Computed values

An O atom (bonded to 3 In and 1 Zn at 1.96 to 2.31 Å) in amorphous ternary oxide containing indium and zinc in a mole ratio of 1 to 5 (defect-free, melt-quenched sample 3) was studied in HSE06 on r²SCAN geometries (remark: such values missed their lab check; a learned potential made the glass), where its C_Q(¹⁷O) equals 1.78 MHz. An In atom (bonded to 4 O; to 5 O without the defect; 2.82 Å from the defect) at an O vacancy (charge 0; the missing O was bonded to 3 In; nearest metals In at 2.3 Å, In at 2.3 Å, In at 2.4 Å, In at 2.8 Å and In at 3.2 Å) in amorphous ternary oxide containing indium and zinc in a mole ratio of 5 to 1 was studied in r²SCAN (remark: not checked against measurements; a learned potential made the glass; with the core hole its sign may differ), where its In 1s binding energy shift in the initial-state approximation, relative to the In mean in the pristine film equals 0.69 eV and its initial-state In 1s core-level shift (CLS) from the same atom's binding energy in the pristine structure equals 0.26 eV. Within LAK on r²SCAN geometries, an In atom (bonded to 5 O; 2.95 Å from the defect) at interstitial H (charge -1; as H on metal; nearest metals In at 2.0 Å, In at 2.1 Å, In at 2.8 Å, In at 3.0 Å and Zn at 3.0 Å) in amorphous ternary oxide containing indium and zinc in a mole ratio of 2 to 1 (remark: such values missed their lab check, which had only other elements; a learned potential made the glass; usually not the lowest form at this charge; includes a lasting rearrangement of the glass) is found to have an indium-115 quadrupolar coupling C_Q of -145 MHz. Within r²SCAN on HSE06 geometries, a defect pair of H in an interstitial position and an Y substitutional on Zr in baddeleyite (zirconium oxide) (q = +1, S = 1/2, approximately C1 symmetry) (remark: a lower, rearranged state exists) is found to have a total hydrogen spin population of 0.00 electrons, a total oxygen spin population of 1.04 electrons, a total yttrium spin population of 0.01 electrons and a total zirconium spin population of -0.04 electrons. Within r²SCAN+rVV10, the etch step XeF2(g) → F (on 1 Ru) + XeF (on 2 Ru) (XeF2 breaking its Xe-F bond) on clean Ru(10-10) surface (cell area 0.92 nm²) (remark: not checked against measurements; its electronic state is in doubt; r2SCAN+rVV10's magnetism here may be an artefact) is found to have a reaction energy relative to the separated reactants of -3.11 eV. Within PBE0-D3(BJ) on r²SCAN+rVV10 geometries, the reaction Si-C + HBr → Si-Br + H-C of one molecule with one Si-C bond in hydrogenated amorphous silicon-carbon alloy (a-SiC:H) with 42 at.% H (model composition Si40C44H60) (for one 1.9 Å bond chosen for a low-energy transition state, attacked Si bonded to 4 C, leaving C bonded to 4 Si at 84°, 104° and 136° to that bond) (remark: the glass is a bond-switching model; the highest of 2 saddles) is found to have a computed HOMO–LUMO gap of the transition-state cell at Γ of 3.68 eV. Within r²SCAN, an O vacancy near the interface of amorphous La2O3 on amorphous SiO2 (0.3 Å into the amorphous SiO2 from interface 1, at a site bonded to 2 La + 1 Si) (remark: one site in one model; a metastable level in HSE06; the same calculation in HSE06 missed its lab check) is found to have a (+1/0) charge transition level above the a-La2O3 VBM of 1.60 eV. the gas-phase protolysis InCp + CH3C(O)OH → In(CH3C(O)O) + CpH was studied in r²SCAN-D4//ωB97X-D3(BJ), where its ΔH_rxn at 298 K equals 1.8 kJ mol⁻¹. Within r²SCAN, C on O's site with added H near the interface of amorphous SiO2 on amorphous InGaZnO4 (model 2) (3.7 Å into the a-InGaZnO4 from interface 1) (remark: one site in one model; the passivant doesn't stay bonded at the defect; its depth differs with its charge; this method missed its lab check) is found to have an equilibrium O-H bond length, charge state +7 of 0.977 angstrom, a harmonic wavenumber of the O-H stretching vibration for charge state +7 of 3502 cm⁻¹, an O-H stretch wavenumber with anharmonic correction, charge +7 of 3256 cm⁻¹, an O-D stretch frequency in the harmonic approximation, charge state +7 of 2550 cm⁻¹ and an anharmonic O-D stretching frequency, charge state +7 of 2419 cm⁻¹. An O atom (bonded to 2 Ga and 1 Zn at 1.85 to 1.94 Å) in amorphous multicomponent oxide with In, Ga and Zn cations in a mole ratio of 1:3:6 (defect-free, melt-quenched sample 5) was studied in r²SCAN (remark: such values missed their lab check; a learned potential made the glass), where its C_Q(¹⁷O) equals -3.80 MHz and its EFG asymmetry parameter η equals 0.85. An O atom (bonded to 2 In and 1 Ga; 3.38 Å from the defect) at an O vacancy with one H 4.6 Å away (charge +1; as H on metal; the missing O was bonded to 1 In and 3 Zn; the metals nearest to the vacant site are Zn at 1.9 Å, Zn at 2.3 Å, In at 2.6 Å, Zn at 2.9 Å and Ga at 3.2 Å) in InGaZnO4 quenched into the amorphous state at 270 K ps⁻¹ was studied in r²SCAN (remark: such values missed their lab check; a learned potential made the glass; includes a lasting rearrangement of the glass), where its C_Q(¹⁷O) equals 2.25 MHz and its EFG asymmetry parameter η equals 0.73. A defect pair of a Zn substitutional on Sn and a Ga substitutional on Sn in rutile stannic oxide (charge -2, spin 1/2, about Cs symmetry, nucleus: O with 1 Ga at 2.09 Å, 1 Sn at 2.14 Å and 1 Zn at 2.29 Å, with the most spin) was studied in HSE06, where its smallest-magnitude principal value of the ¹⁷O hyperfine tensor equals 82.8 MHz, its oxygen-17 hyperfine interaction tensor eigenvalue with the middle absolute value equals 85.6 MHz, its largest-magnitude principal value of the ¹⁷O hyperfine tensor equals -321 MHz and its core-polarization contribution to the ¹⁷O isotropic hyperfine coupling constant equals 116 MHz. Within r²SCAN, tantalum trialuminide (space group I4/mmm) (D022 lattice held at a constant hydrostatic pressure of 8 GPa and strained in tension along [100], other stresses relaxed, stress and strain counted from the state at pressure) (remark: past the first instability in r2SCAN) is found to have a frequency of the softest non-translational phonon mode in a small supercell under 13.8% tensile strain (negative values denote imaginary modes) of -0.81 THz. Within rev-vdW-DF2, SiH3 on Ru/Si-terminated RuSi(110) (CsCl type) with 7.2 Cl/nm² precoverage (A = 0.97 nm²) is found to have a net atoms-in-molecules (AIM) charge of the adsorbate of 0.31 e, a Δφ on adsorption of -0.30 eV and a top harmonic vibrational frequency of the adsorbed species of 2167 cm⁻¹. A surface N atom (bonded to 2 Si, and to Ga of the adsorbate; level with the adsorbate-free surface's top heavy atom; one of 2 alike) beside reacted GaMe3 (split into CH3Ga (on N) and 2 × CH3 (on Si)) on bare β-Si3N4(10-10) (coverage 0.76 per nm²) was studied in r²SCAN ΔSCF on r²SCAN+rVV10 geometries (remark: its lab check passed, but had no case like this; other products may be lower), where its BE(N 1s) relative to E_vac of the surface prior to adsorption (single-line experimental calibration) equals 402.67 eV, its nitrogen 1s core-electron binding energy shift (ΔCEBE) from the same level in the substrate equals -0.84 eV, its N 1s XPS shift due to initial-state effects, measured from the substrate's own peak equals -0.76 eV and its final-state contribution to the N 1s core-level shift relative to the substrate peak equals -0.08 eV. the reaction Co(tmeda)Cl2(g) + chd(g) → Co(s) + tmeda(g) + C6H6(g) + 2 HCl(g) (chd: 1,3-cyclohexadiene, tmeda: tetramethylethylenediamine) was studied in r²SCAN+rVV10//rev-vdW-DF2 (remark: this method missed its lab check, putting depositions too far uphill), where its electronic reaction energy ΔEr equals 1.35 eV, its thermodynamic driving force as ΔG of reaction at 200 °C, each gas at 1 bar equals -0.17 eV, its thermodynamic driving force as ΔG of reaction at 300 °C, each gas at 1 bar equals -0.42 eV and its thermodynamic driving force as ΔG of reaction at 400 °C, each gas at 1 bar equals -0.68 eV. the aqueous cleavage of the Si-Si bond of Si(NH2)3-SiH3 (a cluster model of silicon-rich nitride) by F⁻ (3 extra explicit H2O, [etchant] = 1 M, associative pathway) was studied in ωB97M-V/C-PCM//B3LYP-D4 (remark: this method missed its lab check), where its Gibbs free energy of association of the separated reactants into the reactant complex at 25 °C equals 44.6 kJ mol⁻¹, its G_rel of the 1st TS (forming Si–F bond, 25 °C, zero at separated reactants) equals 62.0 kJ mol⁻¹, its Gibbs free energy at 25 °C of adduct intermediate Int1 referenced to the infinitely separated reactants equals 47.2 kJ mol⁻¹, its ΔG(TS2, Si–Si cleavage) vs. separated reactants at 25 °C equals 52.5 kJ mol⁻¹, its relative free energy of the bond-cleaved second intermediate bearing a new group on its center (25 °C, sum of isolated reactants set to zero) equals 25.8 kJ mol⁻¹ and its ΔG‡ for H transfer via TS3 measured from the separated reactants at 25 °C equals 53.1 kJ mol⁻¹. Within HSE06, a defect pair of a W substitutional on Hf and a Si substitutional on Hf in baddeleyite-type hafnium dioxide (M_tot = 2 μ_B at q = -2, M_tot = 1 μ_B at q = -3, metastable state at q = -2) (remark: the pair isn't bound at some charges; the host also self-traps holes; such energies were too low in their lab check) is found to have a vertical luminescence energy for valence-band hole capture, initial defect charge -3 of 4.63 eV. Within PBEsol on HSE06 geometries, Mn on Ti's site in rutile TiO2 (space group P42/mnm) (charge +1, spin 2, about C1 symmetry, nucleus: Ti with 6 O at 1.91 to 2.07 Å, 2.92 Å from the atom with the most spin, mean of 2 alike) (remark: a lower, rearranged state exists) is found to have an integrated spin magnetization in the atom's Voronoi volume of 0.006 electrons. The reaction H2O(g) → OH* + H* (dissociative adsorption; OH goes to the Ga atom and H to the As atom) at two bonded surface atoms (bare Ga and bare As) on adsorbate-free GaAs(111)A in its (2×2) phase (surface supercell of 1.66 nm²) was studied in HSE06-D3(BJ)//r²SCAN+rVV10 (remark: not checked against measurements), where its adsorption energy of the reactant before it reacts (negative values mean binding) equals -0.47 eV and its reaction energy from separated reactants to product equals -0.14 eV. An Al atom (bonded to 5 O at 1.76 to 2.04 Å; 3.2 Å from the defect's centre; 3.8 Å into the amorphous Al2O3 from the interface) at an O vacancy (charge +2; 1.9 Å into the amorphous Al2O3 from the interface) in a stack of non-crystalline Al2O3 on the (-201) plane of beta-phase Ga2O3 was studied in HSE06 ΔSCF (remark: atoms' shifts narrowly missed their lab check; one small model of the interface; the glass has partly ordered; the frozen core made Al's shifts 12% off in test molecules), where its Al 2p binding energy shift with respect to the same atom without the defect equals 1.49 eV. Within r²SCAN, Al_Ir-V_Ir pair in Al-Ir compound Al3Ir (space group P63/mmc) (remark: not checked against measurements; its lowest form is Al vacancy plus 2 × Al on Ir's site; a lower path may exist; may depend on the cell's size; may not be converged with the cell's size; the crystal distorts easily, so it may depend on the cell; an unusually large prefactor, for which the harmonic approximation is untested) is found to have a Vineyard prefactor of the jump rate, basal-plane hop of 530000 THz. Al(dmap)I adsorbed on Al-terminated Ni2Al3(10-11) (dmap: 1-dimethylamino-2-propoxide) was studied in RPBE//rev-vdW-DF2 (remark: the same calculation in rev-vdW-DF2 missed its lab check), where its formation energy from Al(s), CH4(g), H2O(g), NH3(g), HI(g) and H2(g) equals 2.69 eV. hafnium disulphide (space group P-3m1) (1T polytype, shear on the (0001) plane along [-1100], all other stress components relaxed) was studied in optB88-vdW (remark: the indices depend on the axes' setting, which may be turned 180° about c from the usual one), where its shear stress (true) at 1.4% applied shear strain equals 0.14 GPa, its shear stress (true) at 3.5% applied shear strain equals 0.36 GPa, its shear stress (true) at 7% applied shear strain equals 0.67 GPa, its shear stress (true) at 10.5% applied shear strain equals 0.84 GPa, its shear stress (true) at 12.2% applied shear strain equals 0.86 GPa and its shear stress (true) at 14% applied shear strain equals 0.85 GPa. gaseous W(CO)(NH3) (name: ammine(carbonyl)tungsten) was studied in binary-encounter-Bethe (BEB) theory on G0W0 levels//ωB97X-D3(BJ) (remark: not checked against measurements), where its maximum total electron-impact ionization cross section equals 15.5 Å² and its electron kinetic energy at the ionisation cross-section peak (E_peak) equals 60 eV. the reaction Al(CH3)Cl2* → Al(CH3)Cl* + Cl* on Al/Ru-terminated RuAl(110) was studied in RPBE//rev-vdW-DF2 (remark: this method puts whole depositions too far uphill), where its ΔE_rxn (species adsorbed separately) equals 0.02 eV. Within PBEsol on HSE06 geometries, a Si vacancy (charge -2; 0.7 Å into the 4H-SiC from the interface; nearest its centre are C at 0.7 Å, Si at 1.3 Å and C at 1.7 Å) in a stack of SiO2 on a 4H-SiC(11-20) substrate (remark: atoms' shifts narrowly missed their lab check; one small model of the interface; atoms move off their sites; not converged with the cell's size) is found to have an initial-state contribution to the defect-induced Si 2p binding-energy shift ΔEB of an individual atom 3.1 Å from the defect center (algebraically 3rd highest of 3 distinct shifts at that distance) of -1.21 eV, a defect-induced ΔEB(Si 2p) (initial state, one atom 3.1 Å from the defect center, 2nd highest of 3 distinct values there) of -0.88 eV, an initial-state Si 2p core-electron binding energy shift (ΔCEBE) induced by the defect on one atom lying 3.1 Å from its centre, the highest in value of 3 classes at that radius of -0.54 eV, a Si 2p ΔBE due to the defect (initial state, single atom, r = 3.2 Å from the defect centre) of -0.94 eV and a C 1s ΔBE due to the defect (initial state, single atom, r = 3.7 Å from the defect centre) of -0.74 eV. Within DD-PBE0 on HSE06 geometries, a Tc substitutional on Ge in rutile germanium oxide (charge 0, spin 3/2, about D2h symmetry, nucleus: O with 2 Ge at 1.86 Å and 1 Tc at 1.98 Å, 1.98 Å from the atom with the most spin, mean of 2 alike) is found to have a ¹⁷O hyperfine coupling (Axx + Ayy + Azz)/3 of 1.80 MHz, a ¹⁷O dipolar hyperfine coupling T (A∥ = a_iso + 2T) of -2.47 MHz, a ¹⁷O NQCC of 7.16 MHz and an integrated spin magnetization in the atom's Voronoi volume of 0.072 electrons. Within HSE06 at r²SCAN's lattice, a defect pair of a vacant Ga site and a B substitutional on Ga in gallium(III) nitride (C1 geometry, q = 0) (remark: the ground state's spin is unsure) is found to have an average B–N bond length over 3 bonds to the defect B of 1.632 angstrom. Within TASK on r²SCAN geometries, heavily C-doped GaAlAs2 (P-4m2) with 1.56% substitution on the As sublattice (3.4×10²⁰ cm⁻³) (ordered alloy supercell, periodic charge-neutral doping, pristine r2SCAN lattice constants, SOC not included) (remark: not checked against measurements) is found to have an energy separation of the Γ valley from the lowest conduction band minimum in the undoped crystal of 0.161 eV, a change in Γ-valley energy upon doping, measured from the conduction band edge of -0.037 eV, an energy of the conduction valley at 0.94 along Γ→M above the CBM, undoped host of 0.354 eV and a change in the conduction valley energy at 0.94 of the Γ→M path relative to the band edge due to doping of 0.012 eV. F trapped at a vacancy of Ru in RuTi (space group Pm-3m) (F next to 1 Ru and 4 Ti) was studied in r²SCAN+rVV10 on rescaled r²SCAN geometries (remark: not checked against measurements), where its binding energy of interstitial fluorine to the vacancy excluding ZPE (positive for attraction) equals 3.65 eV and its Eb(F–vacancy) for interstitial F (positive = bound, incl. r²SCAN ZPE) equals 3.65 eV. Within B2GP-PLYP-D3(BJ)//ωB97X-D3(BJ), gaseous WO2(OtBu)2 (name: bis(tert-butoxo)dioxotungsten) (remark: not checked against measurements) is found to have a first adiabatic ionization energy of 9.68 eV, an adiabatic electron affinity Eea of 0.53 eV and an anion vertical electron detachment energy (VEDE) of 1.57 eV.